Computed values

## diamond cubic Si, point defect Rh_{Si}, q = +1
r²SCAN results
Rh displacement from the ideal lattice site: 0.00 Å